When a neutral tin-on-titanium antisite defect (11-fold site) in intermetallic Ti6GaSn2 (space group P31m, trigonal) (27-atom cell) is calculated with r²SCAN, the DOS near EF (about ±0.4 eV) is 0.815 states/eV per atom.